First-principles data

We ran r²SCAN+rVV10 on a free-standing 2D crystal of triclinic InClBr$_2$ (#1) (layer count 1) and found that its EA is 3.98 eV.